Calculated properties

r2SCAN+rVV10 run on bare Al(111) surface, gain peak (mostly the antisymmetric C-H stretch of CH3 bonded to N; the higher in wavenumber of 2 such) in the infrared difference spectrum (after less before, reacting groups only, field normal to the surface, 20 cm-1 line width) of the step SiMe3* → SiMe2* + Me* (earlier: SiMe3(NMe2) dissociates at its bond to NMe2), 1.1 nm² supercell (remark: such values missed their lab check in r2SCAN+rVV10; the product may have lower forms) finished: harmonic frequency = 3091 cm-1
HSE06 run on Bi_Mo point defect in suspended monolayer 2H-MoTe2 (remark: the spin is unsure; may be a broken-symmetry spin state; such sites, shapes and spins missed their lab check) finished: net spin magnetic moment (q = -1) = 0.0 Bohr magnetons
ωB97M-V/SMD//B3LYP-D4 run on the transition state in the aqueous cleavage of the Ti-O bond of Ti(OH)3-OTi(OH)3 (a cluster model of TiO2) by acid hydrolysis with H3O⁺, 1 further explicit water, etchant at 1 mol/L, hydrolysis; at this point: Ti-O breaks finished: Wiberg bond order between the central Ti and the leaving O = 0.06, intrinsic atomic orbital partial charge on the central titanium atom = 1.43 e, intrinsic atomic orbital (IAO) charge of the departing oxygen = -0.80 e
rev-vdW-DF2 run on reaction MoO2(acac)2* → MoO2(CH3C(O)CHC(CH2)O)(acac)* + H* on Mo(321) precovered with 5.4 Al per nm², 1.67 nm² cell, acac: acetylacetonate (remark: this method missed its lab check on clean surfaces' barriers) finished: intrinsic activation energy of the surface step, from the adsorbed reactant = 0.16 eV, transition-state energy referenced to the vapour-phase reactant = -5.93 eV
LAK on r2SCAN geometries run on a-In–Ga–Zn–O with cation ratio In:Ga:Zn = 1:3:2, Ga atom (bonded to 4 O; 3.65 Å from the defect) at interstitial H (charge -1; as a hydroxyl; nearest metals Zn at 2.7 Å, Ga at 2.7 Å, Ga at 2.9 Å, In at 2.9 Å and Ga at 3.2 Å) (remark: such values missed their lab check; a learned potential made the glass; metals trap two of the electrons, and in HSE06 such forms are almost never as stable as charge +1) finished: ⁷¹Ga NMR quadrupolar coupling parameter C_Q = 19.7 MHz
r2SCAN run on amorphous Ga-Zn oxide (Ga:Zn = 5:1), Ga atom (bonded to 4 O at 1.83 to 1.84 Å), defect-free, quenched sample 6 (remark: such values missed their lab check; a learned potential made the glass) finished: ⁷¹Ga NMR quadrupolar coupling parameter C_Q = 11.9 MHz, EFG asymmetry parameter η = 0.65
r2SCAN run on Au in Fm-3m, vacancy-mediated Mo diffusion, on the Au sublattice, in a pair with one Au vacancy (remark: not checked against measurements) finished: activation energy for migration in three dimensions = 1.16 eV, highest saddle-point energy for solute jumps, relative to the most stable solute–vacancy pair = 1.16 eV, impurity–vacancy binding energy (positive if attractive) = 0.04 eV
rev-vdW-DF2 run on an antiparallel bilayer of HfS2 sliding from AbC AcB to AbC BaC stacking, under a vertical pressure of 2 GPa, sites lettered from the bottom, anions in capitals (remark: not checked against measurements; this method probably binds layers somewhat too strongly) finished: sliding barrier ΔE = 22.57 meV per unit cell, sliding energy barrier per unit area = 1.992 meV Å⁻²
transition-state theory on r2SCAN+rVV10 run on single Ti adatom at a densely packed step edge of Ir(100) (remark: this method missed its lab check on barriers) finished: hopping rate per path for step descent at 25 °C = 5.4e-15 s⁻¹, hopping rate per path for step descent at 100 °C = 1.3e-09 s⁻¹, hopping rate per path for step descent at 250 °C = 0.0018 s⁻¹, hopping rate per path for step descent at 400 °C = 4.6 s⁻¹
r2SCAN+rVV10 + transition-state theory with a kT/h prefactor run on gallium dangling bond back-bonded to three arsenic atoms near the interface of Al2O3 with the (110) surface of In0.5Ga0.5As, 1.2 Å into the In0.5Ga0.5As from interface 1, the upper (110) face of In0.5Ga0.5As against Al2O3, total charge 0, reaction: Ga• + H2O → Ga-OH + H (remark: one path at one site in one model; the released atom ends up bonded, not free; a carrier stays in the bands, so the reacting atoms have another charge; not checked against measurements) finished: base-10 logarithm of the reverse rate constant (s⁻¹) including zero-point energy at 125 °C = 0.4, base-10 logarithm of the reverse rate constant (s⁻¹) including zero-point energy at 400 °C = 5.8
r2SCAN run on a-In–Ga–Zn–O with cation ratio In:Ga:Zn = 1:2:1, In atom (bonded to 4 O; 2.56 Å from the defect) at interstitial H (charge +1; as a hydroxyl; nearest metals Ga at 2.4 Å, Ga at 2.5 Å, In at 2.6 Å, Ga at 2.7 Å and In at 3.0 Å) (remark: not checked against measurements; a learned potential made the glass; without the cell's charged background, about 0.2 eV higher per unit of positive charge; with the core hole its sign may differ) finished: In 1s XPS binding energy shift (initial-state approximation) referenced to the mean of all In sites in the defect-free film = 0.03 eV, initial-state contribution to the In 1s binding energy shift, referenced to the same atom with no defect present = 0.32 eV
PBEsol on r2SCAN+rVV10 geometries run on perovskite SrHfO3 with 1 La for Sr and 1 Na for Sr in 8 formula units, lowest arrangement found, stress-free, space group Pm, pseudocubic axes a ≤ b ≤ c (remark: this method missed its lab check) finished: optical relative permittivity parallel to a = 4.45, ε_∞ (E ∥ b) = 4.46, ε^∞_cc = 4.48
r2SCAN-D4/SMD//B3LYP-D4 run on oxidation of the Si–Ge bond in the SiGe cluster model SiH(GeH3)(OH)-GeH3 by ClO⁻ in water, oxidation in a single elementary step, 1 molar etchant, 3 more waters included explicitly (remark: this method missed its lab check; only the oxidant's O transfer was searched, and its Cl transfer may be much faster; ωB97M-V's barriers for Ge and SiGe are far above those from measured etch rates) finished: effective activation Gibbs energy at 25 °C (maximum rise above the lowest preceding minimum, reactants included) = 38.7 kJ mol⁻¹, log10 of the pseudo-first-order Eyring rate constant per bond in s⁻¹ at 25 °C and 1 mol/L etchant = 6.0
optB86b-vdW run on bilayer of SnSSe (S-Sn-Se from the bottom) in AbC BcA stacking, anion positions in capital letters, lowest atomic plane first (remark: not checked against measurements; sensitive to the choice of valence shells) finished: E_rel (reference: AbC AbC stacking) = 24.45 meV per unit cell, interlayer separation measured between the facing planes of atoms = 3.084 Å
PBEsol run on α-cristobalite SiO2(101) with 4.9 single silanols per nm², band of the antisymmetric C-H stretch of CH2 bonded to C and Mo (one mode per cell) at the reacting site after the step O-MoCl4* + BEt3 → O-MoEtCl3* + BEt2Cl (earlier: MoCl5 binds at O-H and loses Cl as HCl), 1.6 nm² cell (remark: not checked against measurements; the product may have lower forms) finished: integrated IR absorption intensity per cell, polarised along the surface normal = 0.0 km/mol
rev-vdW-DF2//r2SCAN+rVV10 run on initially clean GaN(10-10) after adsorption of 4.1 Cl atoms per nm², reaction HCl(g) → Cl(surface) + 1/2 H2(g), surface unit cell of 0.99 nm² (remark: not checked against measurements) finished: ΔE_r averaged over coverage from 0 to this value = -0.59 eV